Simulation summary

[r²SCAN] V5Al3 [C2/m], Mo substituting for V (next to 4 Al and 8 V), 1 in 20: substitution energy = 0.15 eV
[PBEsol+SOC] B2 CuPd, platinum dopant on a copper site, on 1 of 16 sublattice sites: substitution energy = 0.45 eV
[PBEsol] Sc5Pb3 [P63/mcm], Bi substituting for Pb, 1 in 12: substitution energy = -0.40 eV
[r²SCAN] Zr2AuZn [I4/mmm], Mg substituting for Zn, 1 in 8: substitution energy = 0.58 eV